Calculated properties

Al₂GaAs₃ [No. 156], +3.6% biaxial strain in the (0001) plane, other dimensions held by r2SCAN -> hole effective mass mh* harmonically averaged over directions 0.192 mₑ, mean biaxial stress (tension positive) 5.768 GPa
C₁₀H₄F₃NO₂S [No. 14], at 6 GPa by HSE06+D3(BJ) (remark: doubtful) -> hole effective mass mh* harmonically averaged over directions 3.984 mₑ
C6H14S5 [C2], at 3 GPa by HLE16 -> hole effective mass mh* harmonically averaged over directions 2.168 mₑ
SrGeN₂O₈ [No. 12] by SOGGA11 (remark: doubtful) -> hole effective mass mh* harmonically averaged over directions 2.153 mₑ
Mg3TeSe2 [Immm], +2% biaxial strain in the (010) plane, other dimensions held by WC -> hole effective mass mh* harmonically averaged over directions 0.502 mₑ, strain energy per atom 7.954 meV per atom, mean biaxial stress (tension positive) 2.622 GPa
C₆H₁₄N₈NiO₂ [No. 14], at 8 GPa by rVV10 (remark: doubtful) -> hole effective mass mh* harmonically averaged over directions 3.983 mₑ
SnHf₂S₅Se [No. 156], +3% biaxial strain in the (0001) plane, other dimensions held by r2SCAN+D3(BJ) -> hole effective mass mh* harmonically averaged over directions 0.363 mₑ, strain energy per atom 20.69 meV per atom, mean biaxial stress (tension positive) 4.631 GPa
Cd₄Mg₂Se₅S [No. 1], on the lattice of Mg2Hg4Se5S by vdW-DF -> hole effective mass mh* harmonically averaged over directions 0.341 mₑ
Mg2PbZn2Te5 [R3m] by PBEsol -> hole effective mass mh* harmonically averaged over directions 0.765 mₑ
cubic potassium manganese chloride, at 1 GPa by SCAN -> hole effective mass mh* harmonically averaged over directions 1.275 mₑ, maximum spin magnetic moment on a single atom 4.354 Bohr magnetons; vs expt.: KMnCl3 (orthorhombic, Pnma) at ambient pressure: ordered moment 3.78 μB (for Mn, 1.4 K)
HP1-SiS2 [P21/c], -3.6% uniaxial strain along [001], other dimensions held by GLLB-SC -> hole effective mass mh* harmonically averaged over directions 1.395 mₑ
CdZn4S2Se3 [R3m], -1.2% biaxial strain in the (0001) plane by optPBE-vdW -> hole effective mass mh* harmonically averaged over directions 0.267 mₑ